1. gas-phase ligand exchange PtH2(CH3)Cp + SiH4 → PtH3Cp + SiH3CH3: CCSD(T)//ωB97X-D3(BJ) (remark: not checked against measurements; part of the path wasn't followed, so the barrier may be higher; a far lower saddle may exist; its basis overbinds saddles with such heavy atoms, so the barrier is probably too low) activation enthalpy at 298 K (from separated reactants, singlet path) 174.9 kJ/mol